PBE0-D3(BJ)//ωB97X-D3(BJ) run on gas-phase dissociative ionization e⁻ + SiEt(NMe2) → Si(NMe2) + C2H5⁺ + 2 e⁻ (remark: not checked against measurements) finished: 0 K thermochemical threshold energy = 10.91 eV
ωB97M-V//ωB97X-D3(BJ) run on the gas-phase dissociative electron attachment e⁻ + ScCl2(OMe) → ScCl2⁻ + OCH3 (remark: not checked against measurements; unsure, as CCSD(T) disagrees) finished: 0 K thermochemical threshold energy = 3.40 eV
PBE0-D3(BJ)//ωB97X-D3(BJ) run on gas-phase dissociative ionization e⁻ + TiCp2Cl → TiCp2⁺ + Cl + 2 e⁻ (remark: not checked against measurements) finished: 0 K thermochemical threshold energy = 10.03 eV
PBE0-D3(BJ)//ωB97X-D3(BJ) run on electron-attachment-induced fragmentation of vapor-phase MoHF4 into MoF4⁻ and neutral H (remark: not checked against measurements) finished: 0 K thermochemical threshold energy = -0.66 eV
B2GP-PLYP-D3(BJ)//ωB97X-D3(BJ) run on gas-phase dissociative electron attachment e⁻ + BMe2(OiPr) → BMe2 + OiPr⁻ (remark: not checked against measurements) finished: 0 K thermochemical threshold energy = 4.11 eV
B2GP-PLYP-D3(BJ)//ωB97X-D3(BJ) run on gas-phase dissociative electron attachment e⁻ + GeMe3(OSiMe3) → GeMe3 + OSiMe3⁻ (remark: not checked against measurements) finished: 0 K thermochemical threshold energy = 1.95 eV
B2GP-PLYP-D3(BJ)//ωB97X-D3(BJ) run on F atom loss from gaseous AlF3(thf) upon electron attachment to leave AlF2(thf)⁻ as weakly associated fragments, thf: tetrahydrofuran (remark: not checked against measurements) finished: 0 K thermochemical threshold energy = 6.06 eV
PBE0-D3(BJ)//ωB97X-D3(BJ) run on gas-phase dissociative ionization e⁻ + InH(OMe) → In(OMe) + H⁺ + 2 e⁻ (remark: not checked against measurements) finished: 0 K thermochemical threshold energy = 14.50 eV
B2GP-PLYP-D3(BJ)//ωB97X-D3(BJ) run on gas-phase ion-pair formation e⁻ + AlMe2(OEt) → AlMe2⁺ + OEt⁻ + e⁻ (remark: not checked against measurements) finished: 0 K thermochemical threshold energy = 9.50 eV
PBE0-D3(BJ)//ωB97X-D3(BJ) run on process CO2(g) + e⁻ → CO(g) + O⁺(g) + 2e⁻ (remark: not checked against measurements) finished: 0 K thermochemical threshold energy = 19.54 eV
r2SCAN-D4//ωB97X-D3(BJ) run on gas-phase ion-pair formation e⁻ + La(iPrCp) → La⁺ + iPrCp⁻ + e⁻ (remark: not checked against measurements; a ground state's spin is unsure; an atom's spin-orbit lowering may be too small) finished: 0 K thermochemical threshold energy = 7.81 eV
ωB97M-V//ωB97X-D3(BJ) run on gas-phase dissociative ionization e⁻ + AlMe2(CH2Ph) → AlMe2 + CH2Ph⁺ + 2 e⁻ (remark: not checked against measurements) finished: 0 K thermochemical threshold energy = 10.31 eV
ωB97M-V//ωB97X-D3(BJ) run on F⁻ + CHF2CF2CH2⁺ (rearranged) ion-pair channel of gas-phase CHF2CF2CH2F under electron impact, parent molecule: 1,1,2,2,3-pentafluoropropane (remark: not checked against measurements) finished: 0 K thermochemical threshold energy = 9.21 eV
r2SCAN-D4//ωB97X-D3(BJ) run on reaction InHCl(g) + e⁻ → InCl(g) + H⁻(g) (remark: not checked against measurements) finished: 0 K thermochemical threshold energy = 0.24 eV
r2SCAN-D4//ωB97X-D3(BJ) run on gas-phase dissociative ionization e⁻ + Mo(PhEt)(CO)2 → Mo(CO)2 + PhEt⁺ + 2 e⁻, PhEt: ethylbenzene (remark: not checked against measurements; a ground state's spin is unsure) finished: 0 K thermochemical threshold energy = 11.37 eV
CCSD(T)//ωB97X-D3(BJ) run on reaction CF3CF2CH3(g) + e⁻ → CH3CFCF3(g) + F⁻(g), parent molecule: 1,1,1,2,2-pentafluoropropane (remark: not checked against measurements) finished: 0 K thermochemical threshold energy = 1.76 eV
ωB97M-V//ωB97X-D3(BJ) run on the gas-phase dissociative electron attachment e⁻ + Te(tBu)2 → Te(tBu)⁻ + tBu (remark: not checked against measurements) finished: 0 K thermochemical threshold energy = 0.13 eV
PBE0-D3(BJ)//ωB97X-D3(BJ) run on gas-phase ion-pair formation e⁻ + GeMe2Et → GeMe2⁻ + C2H5⁺ + e⁻ (remark: not checked against measurements) finished: 0 K thermochemical threshold energy = 9.52 eV
ωB97M-V//ωB97X-D3(BJ) run on process PO2F(g) + e⁻ → POF(g) + O⁺(g) + 2e⁻ (remark: not checked against measurements) finished: 0 K thermochemical threshold energy = 18.37 eV
r2SCAN-D4//ωB97X-D3(BJ) run on electron ionization of gaseous TaCl2(OH) with neutral loss of TaCl2 to leave OH⁺ and 2 free electrons (remark: not checked against measurements; a ground state's spin is unsure) finished: 0 K thermochemical threshold energy = 18.38 eV
r2SCAN-D4//ωB97X-D3(BJ) run on gas-phase dissociative electron attachment e⁻ + Si(NEt2)(OMe)3 → Si(NEt2)(OMe)2⁻ + OCH3 (remark: not checked against measurements) finished: 0 K thermochemical threshold energy = 3.74 eV
CCSD(T)//ωB97X-D3(BJ) run on gas-phase dissociative electron attachment e⁻ + MoCl(OMe) → MoCl + OCH3⁻ (remark: not checked against measurements) finished: 0 K thermochemical threshold energy = 2.12 eV
r2SCAN-D4//ωB97X-D3(BJ) run on gas-phase dissociative ionization e⁻ + Pt(MeCp)Me3 → Pt(MeCp)Me2⁺ + CH3 + 2 e⁻ (remark: not checked against measurements) finished: 0 K thermochemical threshold energy = 8.66 eV
PBE0-D3(BJ)//ωB97X-D3(BJ) run on gas-phase ion-pair formation e⁻ + nBu → nPr⁺ (rearranged) + CH2⁻ + e⁻, parent molecule: butyl radical (remark: not checked against measurements) finished: 0 K thermochemical threshold energy = 10.81 eV